Simulation summary

At the DD-r2SCAN level, the (F_C + P_C) complex in 4H-SiC (P63mc) (most stable geometry for each charge state) (remark: not checked against measurements) shows a lowest eigenvalue of the elastic dipole tensor in charge state 0 (positive for lattice expansion) of 2.6 eV, a second-largest principal component of the elastic dipole tensor for charge state 0 (positive if the defect expands the lattice) of 22.7 eV and a largest eigenvalue of the defect force-dipole tensor at charge 0 (positive when the defect expands the lattice) of 49.5 eV.

At the r2SCAN level, the (C_O + C_O) complex in ferroelectric orthorhombic HfO2 (most stable geometry for each charge state) (remark: not checked against measurements) shows a lowest eigenvalue of the elastic dipole tensor in charge state 0 (positive for lattice expansion) of -5.4 eV, a second-largest principal component of the elastic dipole tensor for charge state 0 (positive if the defect expands the lattice) of 10.4 eV and a largest eigenvalue of the defect force-dipole tensor at charge 0 (positive when the defect expands the lattice) of 23.5 eV.

At the DD-r2SCAN level, a Cu_In center in bixbyite In2O3 (Ia-3) (most stable geometry for each charge state) (remark: the spin is unsure; the supercell may bias an open shell's anisotropy; not checked against measurements) shows a lowest principal value of the defect elastic dipole, q = +1, Fermi energy at the valence-band maximum (expansion positive) of -9.0 eV, a middle eigenvalue of the elastic dipole tensor, charge state +1, EF at the valence band maximum (positive for lattice expansion) of -8.0 eV and a largest elastic dipole eigenvalue at charge +1, Fermi energy at the valence-band maximum (positive if the lattice expands) of -5.6 eV.

According to HSE06, a Cu_i center in α-quartz SiO2 (in the most stable geometry along its diffusion pathway) (remark: not checked against measurements) has a lowest principal value of the defect elastic dipole, q = +1, Fermi energy at the valence-band maximum (expansion positive) of 0.6 eV, a middle eigenvalue of the elastic dipole tensor, charge state +1, EF at the valence band maximum (positive for lattice expansion) of 0.8 eV and a largest elastic dipole eigenvalue at charge +1, Fermi energy at the valence-band maximum (positive if the lattice expands) of 3.8 eV.